Computed values

* Ga segregated to the Σ3(110) twist grain boundary of bcc Mo, one solute atom per 0.84 nm²: RPBE (remark: only its sign in r2SCAN was checked against measurements) Δ(2γ_int) per solute atom in the Rice-Wang model, solute at its most stable site on either fracture surface (negative = embrittling) -1.10 eV
* interstitial O at the coincidence heterointerface joining Al-terminated θ-phase CuAl2(001) to N-terminated WC-structured TaN(0001), one solute atom per 1.08 nm², matched at 3:15 surface cells, rotated by 15°, TaN strained by 0.1% and -3.7%: RPBE (remark: the same calculation in r2SCAN missed its lab check; an idealized interface, with no sites tried inside the TaN; the fracture surfaces are metastable; the conductor would break within itself first) Rice-Wang strengthening energy per solute atom (positive = strengthening, negative = embrittling), solute remaining on the CuAl2 surface -0.09 eV